When Ir-site Cu in cubic Al1 Co1 Ir1 Ti1 (F-43m) (1 in every 8 substituted) is calculated with PET-OMat-S (machine-learned potential), the substitution energy is 1.71 eV.
We ran DFT-r2SCAN on the (11-20) surface of TaWMo2P4 (P3m1) (8.1 Å film) and found that its E_vac − E_F is 4.47 eV.
When a neutral H interstitial defect in rhombohedral La6 Pd1 Pt2 Ru1 (R3) (30-atom simulation cell, with respect to the elemental phases) is calculated with DFT-PBEsol, the defect formation enthalpy ΔH_f is -0.67 eV.
When Al-site Pb (site 7 of 7) in tetragonal Al11 Ti5 (P4mm) (1 in every 22 substituted) is calculated with DFT-r2SCAN, the density of states within about 0.4 eV of the Fermi energy is 0.436 states/eV per atom.